First-principles data

O11Sn4Sr4 [P1] by G0W0@r2SCAN (with r2SCAN's spin-orbit coupling added) → calculated least direct gap by G0W0 with spin-orbit coupling 2.62 eV, calculated excess of the least direct gap over the band gap by G0W0 with spin-orbit coupling 0.13 eV
Al2GeN4Zn [I-42m] by G0W0@r2SCAN (with r2SCAN's spin-orbit coupling added) → calculated least direct gap by G0W0 with spin-orbit coupling 4.61 eV, calculated excess of the least direct gap over the band gap by G0W0 with spin-orbit coupling 0.02 eV
Au2S4SnSr [C222_1] by G0W0@r2SCAN (with r2SCAN's spin-orbit coupling added) → calculated least direct gap by G0W0 with spin-orbit coupling 2.06 eV, calculated excess of the least direct gap over the band gap by G0W0 with spin-orbit coupling 0.44 eV
monoclinic zirconium(IV) molybdate [C2/c] by G0W0@r2SCAN (with r2SCAN's spin-orbit coupling added) → calculated least direct gap by G0W0 with spin-orbit coupling 4.89 eV, calculated excess of the least direct gap over the band gap by G0W0 with spin-orbit coupling 0.10 eV
RbSbTe2 [R-3m] by G0W0@r2SCAN (with r2SCAN's spin-orbit coupling added) → calculated least direct gap by G0W0 with spin-orbit coupling 1.58 eV, calculated excess of the least direct gap over the band gap by G0W0 with spin-orbit coupling 0.43 eV
O9Ra3Te2 [P6_3/mmc] by G0W0@r2SCAN (with r2SCAN's spin-orbit coupling added) → calculated least direct gap by G0W0 with spin-orbit coupling 5.11 eV, calculated excess of the least direct gap over the band gap by G0W0 with spin-orbit coupling 0.00 eV
AsN9 [P21/c] by G0W0@r2SCAN (with r2SCAN's spin-orbit coupling added) → calculated least direct gap by G0W0 with spin-orbit coupling 5.85 eV, calculated excess of the least direct gap over the band gap by G0W0 with spin-orbit coupling 0.06 eV
Bi2Pb5Se8 [P-3m1] by G0W0@r2SCAN (with r2SCAN's spin-orbit coupling added) → calculated least direct gap by G0W0 with spin-orbit coupling 0.46 eV, calculated excess of the least direct gap over the band gap by G0W0 with spin-orbit coupling 0.00 eV